Task: estimate the HISS result for hydrogen interstitial near the heterointerface of an amorphous ZrO2 film on amorphous Al2O3 (d = 2.7 Å from interface 1 into a-Al2O3, bonding: 1 O (q = +1), 1 Al (q = -1)) (remark: one site in one model; one charge is only metastable; the same calculation in HSE06 missed its lab check).
Answer: (+1/0) charge transition level above the a-ZrO2 VBM 6.55 eV